DFT results

Q: What does r²SCAN-D4//ωB97X-D3(BJ) give for the gas-phase dissociative ionization e⁻ + As(OEt)3 → As(OEt)2 + OEt⁺ (rearranged) + 2 e⁻ (remark: not checked against measurements)?
A: The 0 K thermochemical threshold energy is 9.52 eV.

Q: What does rev-vdW-DF2 give for N2H4 on the (0001) surface of ruthenium precovered with 9.8 oxygen atoms per nm² (periodic surface cell of 1.02 square nanometres)?
A: The smallest bond length between N of the adsorbate and Ru of the surface is 2.20 Å, the d(N–H) in the adsorbate is 1.03 Å and the d_N–N of the adsorbed species is 1.47 Å.

Task: estimate the B2GP-PLYP-D3(BJ)//ωB97X-D3(BJ) result for gaseous MoCl4I (name: tetrachloroiodomolybdenum) (remark: not checked against measurements; a ground state's spin is unsure).
Answer: IE_ad 8.53 eV

Q: What does HSE06 on r²SCAN geometries give for a Zn atom (bonded to 4 O and 1 H; to 4 O without the defect; 1.75 Å from the defect) at interstitial H (charge -1; as H on metal; nearest metals Zn at 1.6 Å, Zn at 1.7 Å, Ga at 2.8 Å, Zn at 3.3 Å and Ga at 3.3 Å) in amorphous indium gallium zinc oxide with an atomic ratio of In:Ga:Zn = 2:1:2 (remark: such values missed their lab check; a learned potential made the glass; usually not the lowest form at this charge)?
A: The ⁶⁷Zn NMR quadrupolar coupling parameter C_Q is 21.9 MHz.

Q: What does RPBE//rev-vdW-DF2 give for the reaction NiCp(NO)(g) + AlI3(g) + 9/2 H2(g) → NiAl(s) + CpH(g) + NH3(g) + H2O(g) + 3 HI(g) (remark: this method missed its lab check, putting depositions too far uphill)?
A: The reaction energy (electronic) is -1.69 eV, the ΔG_rxn (200 °C, each gas at 1 bar) is -1.20 eV, the ΔG_rxn (300 °C, each gas at 1 bar) is -1.20 eV and the ΔG_rxn (400 °C, each gas at 1 bar) is -1.18 eV.

Q: What does rev-vdW-DF2//r²SCAN+rVV10 give for the reaction SiH2Cl2(g) → SiHCl2* + H* (dissociative adsorption; SiHCl2 goes to the P atom and H to the Ge atom) at the two atoms of one dimer (bare Ge and bare P) on bare germanium (001) wafer surface, 2×1 reconstructed (2.56 nm² simulation cell) (remark: not checked against measurements)?
A: The precursor-state adsorption energy before reaction (negative = bound) is -0.44 eV and the reaction energy ΔE, separated reactants → product is -1.30 eV.

Task: estimate the r2SCAN result for an In atom (neighbours O at 2.10, 2.15, 2.19, 2.38 and 2.56 Å; H at 1.90 Å; nearest metal In at 3.02 Å; 1.9 Å from the defect) at interstitial H (charge -1; as H on metal; nearest metals In at 1.9 Å, In at 2.0 Å, Ga at 3.2 Å, Ga at 3.3 Å and In at 3.3 Å) in amorphous indium gallium zinc oxide with an atomic ratio of In:Ga:Zn = 2:1:1 (remark: such values missed their lab check, which had only other elements; a learned potential made the glass; usually not the lowest form at this charge).
Answer: C_Q(¹¹⁵In) -245 MHz and EFG asymmetry parameter η 0.50

Task: estimate the r²SCAN on r²SCAN+rVV10 geometries result for intact adsorbed ZrCl4 on TMS-functionalized α-cristobalite SiO2(101) with 2.4 O-TMS and 2.4 OH per nm² (surface concentration Γ = 0.61 nm⁻²) (remark: one of several forms of this termination).
Answer: E_vac(with adsorbate) − E_vac(without adsorbate) 0.46 eV

Task: estimate the ωB97M-V/SMD//B3LYP-D4 with no outer waters result for [Cu(C3H5O3)(H2O)4]⁺(aq) (octahedral, doublet, ligand bound by 1 alcohol OH and 1 carboxyl O, protonated at coordinated alcohol O; ligand, in any protonation state: L-lactate).
Answer: ligand carboxyl O–Cu Wiberg bond order 0.26, Wiberg bond order from Cu to the ligand's alcohol OH 0.16, lowest Cu–OH2 Wiberg bond index 0.07 and greatest Cu–O_w Wiberg index among the water ligands 0.17

Task: estimate the transition-state theory on rev-vdW-DF2//r²SCAN+rVV10 result for the reaction butanal → C4H7O* + H* (by C-H scission) on Cu2O(100) with 5.6 bridging OH/nm² (model of native copper oxide) (1.43 nm² supercell, gas pressure 10 Pa) (remark: this method missed its lab check on sticking probabilities; a by-product's leaving isn't counted; the product can fall back, so it assumes a further step that takes 1 s; with estimated vibrations).
Answer: log10 of net reaction events per site per second at 150 °C, disregarding competing reactions -14.0, log10 of net reaction events per site per second at 250 °C, disregarding competing reactions -14.1, log10 of net reaction events per site per second at 350 °C, disregarding competing reactions -14.1 and log10 of net reaction events per site per second at 450 °C, disregarding competing reactions -14.2

Q: What does ωB97M-V/SMD//B3LYP-D4 give for the aqueous cleavage of the Si-Cl bond of SiCl2(OH)-Cl by OH⁻ (3 further explicit waters, etchant at 1 mol/L, associative path) (remark: this method missed its lab check)?
A: The reactant-complex free energy at 25 °C, referenced to the free reactants is -54.0 kJ/mol, the ΔG‡(TS1) vs. separated reactants (Si–O formation, 25 °C) is 6.3 kJ/mol, the ΔG(INT) vs. separated reactants (adduct, 25 °C) is 5.2 kJ/mol, the free energy of the second transition state (Si–Cl bond breaking and 3 hydrogen transfers) with respect to the isolated reactants at 25 °C is 14.7 kJ/mol and the Gibbs energy ΔG of the post-reactive complex relative to the reactants at infinite separation (25 °C) is -133.8 kJ/mol.

Task: estimate the HSE06 on r²SCAN+rVV10 geometries result for HfO2 in the orthorhombic Pbcn structure with 37.5% Ge substitution on the cation sublattice (relaxed lattice parameters and positions (zero stress), one Hf20Ge12O64 SQS, no configurational averaging) (remark: not checked against measurements).
Answer: calculated bandgap energy (counting any defect levels) 4.89 eV